According to r²SCAN+rVV10, polar orthorhombic (Pca21) HfO2 with uncompensated vacancies on 3.12% of the O sites ((111) film at -2% biaxial strain, Hf32O62 cell, uniform polarization reversal with the polar and spacer layers swapping roles) has a transition-state volume per cation of 32.77 Å³ and a computed bandgap energy (at the transition state) of 1.7 eV.
At the HSE level, a potassium interstitial in cuprite (cuprous oxide) (remark: the guest may have taken a host atom's site; this charge state isn't settled) shows a nearest-neighbor K-O distance (charge state +1) of 2.40 Å.
At the HSE level, Hg on In's site in bixbyite In2O3 (Ia-3) (in its lowest form at each charge) (remark: not checked against measurements) shows a hydrostatic strain-induced shift in formation energy for charge state q = -1 at ΔV/V = -1.5%, with EF at the valence band maximum of 112 meV, a hydrostatic strain-induced shift in formation energy for charge state q = -1 at ΔV/V = +1.5%, with EF at the valence band maximum of -111 meV, a formation energy relative to the unstrained crystal at -2% biaxial strain in the (001) plane, most stable orientation, defect charge -1, Fermi energy at the valence band edge of 84 meV, a formation energy relative to the unstrained crystal at +2% biaxial strain in the (001) plane, most stable orientation, defect charge -1, Fermi energy at the valence band edge of -204 meV, a change in defect formation energy at -1% strain under uniaxial stress along [110] for charge state -1, most favorable orientation, Fermi level at the VBM of 6 meV and a change in defect formation energy at +1% strain under uniaxial stress along [110] for charge state -1, most favorable orientation, Fermi level at the VBM of -38 meV.
According to HSE06 ΔSCF on r²SCAN+rVV10 geometries, a Cl atom (in AlClHO; bonded to Al; accepting an H bond from O) of the adsorbed product of the step O-AlCl2* + H2O → O-AlCl(OH)* + HCl (earlier: AlCl3 monomer binds at O-H and loses Cl as HCl) on hydroxylated α-Al2O3(0001), with 15.3 bridging OH per nm² (coverage 0.73 per nm²) (remark: not checked against measurements; the product may have lower forms) has a Cl 2p3/2 XPS chemical shift referenced to the Cl atom bonded to Al in the free AlCl3 molecule of -4.05 eV.
According to harmonic transition-state theory on RPBE//rev-vdW-DF2, *CH3N(CH3)CH2CHN(CH3)CH3 → *CH3N(CH3)CHCHN(CH3)CH3 + *H over Co(0001) has a log10 k_fwd (s⁻¹) at 200 °C of 7.7, a log10 k_fwd (s⁻¹) at 300 °C of 8.6, a log10 k_fwd (s⁻¹) at 400 °C of 9.3 and a log10 kb (s⁻¹ per site, unit coverages) at 300 °C of 6.7.
According to r²SCAN, a freestanding nanowire (growth direction [100], diameter 0.65 nm) of cobalt monosilicide (P2_13) (modeled as a periodic Co7Si7 cell of 14 atoms) (remark: partly reconstructed from the ideal cut; magnetic here, unlike the bulk, perhaps spuriously) has a N(EF) of 0.269 states/(eV atom).
According to LAK on r²SCAN geometries, the 102 O atoms in amorphous In-Ga-Zn oxide (In:Ga:Zn = 2:3:1) (defect-free, quenched sample 2) (remark: such values missed their lab check; a learned potential made the glass) has an average absolute nuclear quadrupole coupling constant C_Q of ¹⁷O across all sites of 3.90 MHz, a mean abs(C_Q) of ¹⁷O (64 sites, O–metal CN = 3) of 4.70 MHz and a mean abs(C_Q) of ¹⁷O (37 sites, O–metal CN = 4) of 2.49 MHz.
According to ωB97M-V//PBE0-D3(BJ), the gas-phase reaction SnCl3(NEtMe) → SnCl2(NEtMe) + Cl has a BDE at 298 K of 327.7 kJ mol⁻¹, a Gibbs free energy of reaction at 298 K and 1 bar of 282 kJ mol⁻¹, a Gibbs free energy of reaction at 500 K and 1 bar of 251 kJ mol⁻¹ and a Gibbs free energy of reaction at 700 K and 1 bar of 220 kJ mol⁻¹.
At the HSE06-D3//r²SCAN+rVV10 level, AlMe3 adsorbed on Si(100)-(2×1), with one OH and one H on each dimer, and every OH on the same side of the row (coverage 0.85 per nm², reacted: split into AlC2H7O (with OH from the surface, on O) and CH3 (on Si), 1 Al-C bond opened) (remark: not checked against measurements; counts from the monomer, though the vapour can be largely dimers; other products may be lower) shows a reactive adsorption energy E_ads vs. gas-phase adsorbate (more negative = stronger binding) of -1.95 eV.
At the transition-state theory on rev-vdW-DF2//r²SCAN+rVV10 level, the reaction Mo(NMe2)4 → Mo(NMe2)3* + NMe2* (Mo(NMe2)4 = tetrakis(dimethylamido)molybdenum) at a full inhibitor layer of butanethiol (bound by BuSH → C4H9S* + ½ H2; 5.9 per nm²), less one molecule per cell, on Mo (110), bare (cell footprint 1.54 nm², gas pressure set to 10 Pa) (remark: not checked against measurements; from a constrained structure, not a true saddle; its electronic state is in doubt; with estimated vibrations) shows a log10 of the surface reaction rate constant relative to the adsorbed state, k in s⁻¹, T = 250 °C of -51.2.
According to r²SCAN, an O atom (neighbours Ga at 1.88 Å (which has 4 O), Zn at 1.94 Å (4 O), In at 2.22 Å (5 O), In at 2.52 Å (6 O); 2.63 Å from the defect) at an O vacancy holding one H (charge +1; as H on metal; the missing O was bonded to 2 In, 1 Ga and 1 Zn; nearest metals Ga at 2.0 Å, Zn at 2.2 Å, In at 2.4 Å, In at 2.6 Å and In at 2.8 Å) in amorphous In-Ga-Zn-O (In:Ga:Zn = 4:1:1) (remark: such values missed their lab check; a learned potential made the glass; the sign means little, as η is near 1) has a ¹⁷O quadrupole coupling C_Q (eQV_zz/h) of 3.34 MHz and an asymmetry parameter η of the electric field gradient tensor of 0.89.
According to binary-encounter-Bethe (BEB) theory on Hartree-Fock orbitals with an ωB97M-V threshold, gaseous RhCp(N2) (name: (cyclopentadienyl)(dinitrogen)rhodium) (remark: not checked against measurements; Hartree-Fock's electronic state may differ from DFT's; a ground state's spin is unsure) has an electron-impact ionization rate constant (Maxwellian EEDF, Te = 2 eV) of 1.3e-15 m³/s, an electron-impact ionization rate constant (Maxwellian EEDF, Te = 3 eV) of 6.7e-15 m³/s, an electron-impact ionization rate constant (Maxwellian EEDF, Te = 5 eV) of 3.2e-14 m³/s and an electron-impact ionization rate constant (Maxwellian EEDF, Te = 10 eV) of 1.4e-13 m³/s.
According to r²SCAN-D4/SMD//B3LYP-D4, Ge–Ge bond scission by HF2⁻ in water for the germanium model cluster Ge(GeH3)F2–GeH3 (associative pathway, 3 additional explicit waters, etchant concentration 1 mol/L) (remark: this method missed its lab check) has a complexation free energy at 25 °C (reactant complex minus separated reactants) of 16.7 kJ mol⁻¹, a free energy of intermediate 1 (adduct) at 25 °C with respect to the separated reactants of 9.8 kJ mol⁻¹, a relative Gibbs energy ΔG of INT2 (bond cleaved, incoming group bound to the central atom, 25 °C, separated reactants as zero) of 103.6 kJ mol⁻¹, a TS3 Gibbs energy vs. free reactants (2 H transfers, 25 °C) of 101.3 kJ mol⁻¹ and a relative Gibbs energy of the post-reaction complex (25 °C, separated reactants as zero) of -9.3 kJ mol⁻¹.
At the r²SCAN+rVV10 level, one Ar atom in bond-switch-generated a-SiO2 of normal density (most favorable site in one cell, center to nearest glass atom 3.2 Å before insertion, shortest contact after insertion 3.22 Å for Ar–O) (remark: not checked against measurements; the glass is a bond-switching model) shows a binding energy of the dissolved species in the host (free gas as zero, negative if bound) of -0.25 eV and a ZPE term in the dissolution energy of 0.01 eV.
At the r²SCAN level, Ti at the Σ5 (210)[001] symmetric tilt grain boundary in fcc Rh (one solute atom per 0.81 nm²) (remark: this method missed its lab check) shows an E_seg at the most favorable segregation site, relative to a substitutional site in bulk Rh (negative if bound) of -0.07 eV.
At the G0W0@r²SCAN + r²SCAN relaxation energies level, substitutional antimony on the lanthanum site in rhombohedral lanthanum aluminate (R-3c) (remark: r2SCAN misplaces the host's 4f levels; the host's gap may be too narrow; not converged with the cell's size; not checked against measurements) shows an ε(2+/0) − Ev of 1.34 eV.